First-principles data

[HSE06] Cl1 Cu1 I1 (space group P-1, triclinic), (100) face, 8.1 Å thin film: work function = 6.71 eV
[HISS] In3 Sc1 Zr3, film with its surfaces parallel to the (0001) planes, film thickness ~12 Å, plane indexed on the ordered lattice, Ga replacing the outermost In atoms (remark: doubtful: this k-mesh is coarse for a metal): work function = 3.84 eV
[HSE06] Al2 Ca4 N1, film with its surfaces parallel to the (110) planes, film thickness ~8 Å, plane indexed on the ordered lattice, Sr replacing the outermost Ca atoms: work function = 2.49 eV
[GGA-PBEsol] Cl4 Na1 O1 Ta1, neutral tantalum vacancy in a sheet, simulation box of 28 atoms: work function = 7.42 eV
[r²SCAN] Co1 Mo1 Ni2 (space group I4/mmm, tetragonal), (100) face, 5.2 Å thin film: work function = 4.64 eV
[HSE06] In1 La1 Y2 (space group I-4m2, tetragonal), (100) face, 7.1 Å thin film: work function = 3.05 eV
[vdW-DF2] HfNbWC3 (space group P3m1), (11-20) surface, 9.5 Å film: work function = 4.21 eV
[r²SCAN+SOC] Al1 Cu2 Ta1 (space group P4/mmm, tetragonal), (110) face, 4.0 Å thin film: work function = 4.29 eV
[HSE06] Al1 Nb2 Ta1 (space group P4/mmm, tetragonal), (110) face, 4.8 Å thin film: work function = 4.90 eV
[GGA-PBEsol] orthorhombic tungsten diphosphide, (100) face, 9.5 Å thin film: work function = 4.84 eV
[r²SCAN] Ir2Co (space group C2/m), (001) surface, 12.0 Å film: work function = 5.20 eV
[LDA] Ti5Te4 (space group I4/m), (101) surface, 6.9 Å film: work function = 3.84 eV
[HSE06] Ga1 Ni2 Ti2 (space group P4/mbm, tetragonal), (101) face, 9.6 Å thin film: work function = 3.62 eV
[MS-B86bl] O1 Sc2, film with its surfaces parallel to the (101) planes, thickness ≈ 12 Å, Lu substituted for the outermost Sc: work function = 2.96 eV
[BEEF-vdW] Ti4Co (space group I4/m), (100) surface, 7.0 Å film: work function = 3.74 eV
[r²SCAN] Ni3 Ta2 (space group P4/nmm, tetragonal), (110) face, 8.9 Å thin film: work function = 4.76 eV
[BEEF-vdW] LuAu3 (space group Pmmn), (100) surface, 9.8 Å film: work function = 4.44 eV
[HSE06] AgCuIn2Bi2 (space group F222), (110) surface, 4.8 Å film (remark: doubtful): work function = 4.04 eV
[r²SCAN] Bi1 Hf1 Sb1 Zr1, film with its surfaces parallel to the (11-20) planes, thickness ≈ 10 Å, Sn substituted for the outermost Bi: work function = 4.03 eV
[r²SCAN+SOC] Hf2AlN MAX phase, (10-10) face, 13.7 Å thin film: work function = 3.91 eV
[r²SCAN] La5In3 (space group I4/mcm), (101) surface, 11.0 Å film: work function = 3.13 eV
[HISS] Nb4AgSnC2 (space group P-6m2), (11-20) surface, 7.9 Å film: work function = 3.74 eV
[HSE06] Pt (platinum), (311) face, 3.5 Å thin film: work function = 5.38 eV [observed: Pt (Fm-3m): work function = 5.7 eV (approximate mid-value of reported values)]
[HSE12s] Cu1 Nb1 Ru2 Ta2 (space group P4mm, tetragonal), (110) face, 6.4 Å thin film: work function = 4.42 eV
[r²SCAN] Al1 Ru3 Ta2 (space group P4/mmm, tetragonal), (101) face, 11.8 Å thin film: work function = 3.71 eV
[GGA-PBEsol] Ni1 P1 Sc1 (space group Pnma, orthorhombic), (010) face, 3.7 Å thin film: work function = 3.57 eV
[GGA-PBEsol] Cd2 Pr1 (space group P6/mmm, hexagonal), (11-20) face, 10.2 Å thin film: work function = 3.78 eV
[v2-sregTM] In1 Sn1 Zr1 (space group Cmcm, orthorhombic), (001) face, 6.2 Å thin film: work function = 4.05 eV
[TASK] Pt3 Sn1 (space group P6_3/mmc, hexagonal), (0001) face, 9.2 Å thin film: work function = 4.94 eV
[optB88-vdW] Mg1 O3 Zn2 (space group P-3m1, trigonal), (11-20) face, 4.5 Å thin film (remark: doubtful): work function = 4.57 eV
[r²SCAN] Ir7Rh2 (space group P-31m), (10-10) surface, 8.1 Å film: work function = 4.81 eV
[HSE06] B3 C2 Gd2 (space group Cmmm, orthorhombic), (010) face, 13.6 Å thin film: work function = 5.26 eV